- the reaction CH3CCHCCH2* → CH2CCHCCH2* + H* on Al-terminated RuAl(100) precovered with 7.4 Al per nm², 1.07 nm² cell: harmonic transition-state theory on r2SCAN+rVV10//rev-vdW-DF2 (remark: the same calculation in rev-vdW-DF2 missed its lab check on clean surfaces' barriers) 200 °C forward rate constant, log10(k/s⁻¹) 1.8, 300 °C forward rate constant, log10(k/s⁻¹) 3.6, 400 °C forward rate constant, log10(k/s⁻¹) 4.9, log10 of the reverse rate coefficient in s⁻¹ per surface site at 300 °C, for unit coverages of the reacting species 0.4
- cubic diamond (C), substitutional zinc (ZnC), charge -1, spin 1/2, about C3v symmetry, nucleus: C with 4 C at 1.53 to 1.54 Å, 3.73 Å from the atom with the most spin, mean of 3 alike: r2SCAN on HSE06 geometries (remark: in a test radical the isotropic part was over 25% off the all-electron value) ¹³C Fermi contact term a 5.23 MHz, ¹³C anisotropic hyperfine parameter b (A∥ = a + 2b) 1.20 MHz
- a-In–Ga–Zn–O with cation ratio In:Ga:Zn = 1:3:6, Ga atom (bonded to 4 O; 2.67 Å from the defect) at interstitial H (charge -1; as H on metal; nearest metals Zn at 1.6 Å, In at 2.2 Å, Zn at 2.6 Å, Ga at 2.7 Å and Ga at 3.1 Å): r2SCAN meta-GGA (remark: such values missed their lab check; a learned potential made the glass; usually not the lowest form at this charge; includes a lasting rearrangement of the glass) quadrupole interaction constant C_Q of the ⁷¹Ga nucleus -13.5 MHz, asymmetry parameter η of the electric field gradient tensor 0.32
- IrO₂ in P4₂/mnm, interstitial boron (Bᵢ), most stable site, B next to 4 O, B taken from B2H6 with release of H2: r2SCAN+rVV10 on rescaled r2SCAN geometries (remark: not checked against measurements) energy of solution ΔE_sol (ZPE not included) -0.49 eV, E_sol incl. r2SCAN ZPE -0.79 eV
- hydroxylated α-Al₂O₃(1-102) surface with 4.1 terminal and 4.1 bridging OH groups per nm², band of the Al-O stretch of OH bonded to Al (5 modes per cell), 1.2 nm² cell: r2SCAN+rVV10 (remark: such values missed their lab check in r2SCAN+rVV10) harmonic vibrational frequency of the band's lowest mode 673 1/cm, harmonic wavenumber of the highest mode in the band 686 1/cm
- H₃PO₄-assisted Si-O hydrolysis step in aqueous etching of SiO₂ (modeled by the Si(OSiH₃)₂(OH)-OH cluster), 3 further explicit waters, etchant at 1 mol/L, associative path: r2SCAN-D4/SMD//B3LYP-D4 (remark: this method missed its lab check) Gibbs free energy barrier at 25 °C (largest rise from the reactants or any preceding minimum) 71.2 kJ/mol, log10 of the Eyring rate constant per bond (s⁻¹) at 25 °C and 1 M etchant 0.3
- HfO₂ in Pca2₁, polar orthorhombic structure, axes b < c < a, in shear on (001) along [010], other stresses relaxed: HSE06 on r2SCAN geometries (remark: on a coarse k-mesh that may miss the band edges) band-gap energy at the highest point of the r2SCAN stress–strain curve 5.76 eV
- ZnMgSe₂ in P-4m2, interstitial potassium (Kᵢ), an ordered alloy: HSE06 hybrid DFT (remark: the carriers may be the host's own; a lower state may be missing; the host's gap may be too narrow; this method missed its lab check) (+/0) charge transition level above the VBM 2.67 eV, (+/0) charge transition level below the CBM 0.27 eV